Calculated properties

ZnIn2Se4, Li substituting for Zn in a sheet, 1 in 4 / HSE06 (remark: doubtful) / vacuum work function 7.09 eV
potassium hexafluoroosmate(V) (KOsF6) (space group R-3m) / mBEEF / magnetization M 0.38 μB/atom
CsPH (space group P1), Ba_Cs (10-fold site), 1-in-12 replacement / LDA (remark: doubtful: it includes the strain energy of another functional's geometry) / energy of substitution 0.01 eV
Ca3Ag2Al9 (space group C2/m), Hg substituting for Al (8-fold site), 1 in 18 / HSE06 / density of states within about 0.4 eV of the Fermi energy 0.209 states/eV per atom
IrRuSrSi2 (space group I-4m2), (100) slab, 8.3 Å thick film / MACE-MPA-0 (machine-learned potential) / surface energy 1.59 J/m²
GaPtSi (space group F-43m), neutral Vac_Si, 48-atom simulation cell, with respect to the elemental phases / HSE06 (remark: doubtful: it includes the strain energy of another functional's geometry) / formation energy 1.05 eV
Pt4Au3 (space group R-3m) / PBEsol / formation energy per atom 0.03 eV per atom
HfTa4C5 (space group I4/m) / PBEsol / density of states within about 0.4 eV of the Fermi energy 0.292 states/eV per atom
Pd4Pt5IrSi5 (space group C2), middle one of the dopant pairs / r2SCAN / density of states within about 0.4 eV of the Fermi energy 0.320 states/eV per atom
CuNi4Y2As3 (space group P-4m2), neutral Vac_Ni (site 2 of 3), 30-atom simulation cell / HISS / density of states within about 0.4 eV of the Fermi energy 0.294 states/eV per atom
Al5Ni2Ti (space group I4/mmm), (100) slab, 9.8 Å thick film / MEAM (force field) / surface energy 1.48 J/m²
HgCd5SeTe5 (space group P3m1), Ga_Hg, 1-in-4 replacement / HSE06 (remark: doubtful: it includes the strain energy of another functional's geometry) / energy of substitution 0.46 eV
WSeTe, Ga substituting for W in a sheet, 6.25% Ga / PBEsol / density of states within about 0.4 eV of the Fermi energy 0.261 states/eV per atom
NiFe, (110) film, about 9 Å thick ({100} on the underlying cubic axes), with Ru for the outermost Fe / vdW-DF-cx / density of states within about 0.2 eV of the Fermi energy 1.486 states/eV per atom / spin polarization around the Fermi energy 10.97 % / largest atomic spin magnetic moment 2.549 μB
Pb7S5SeTe (space group Cm), neutral Vac_S (site 3 of 5), 42-atom simulation cell / HSE06 / calculated maximum bandgap in the neighbourhood of the Fermi energy 0.702 eV / calculated energy separation between the highest filled and lowest empty states 0.702 eV
AuPd7 (space group Fm-3m), Ni_Pd (next to 2 Au and 10 Pd), 1-in-28 replacement / r2SCAN / density of states within about 0.4 eV of the Fermi energy 1.200 states/eV per atom / spin polarization around the Fermi energy -34.39 % / largest atomic spin magnetic moment 1.294 μB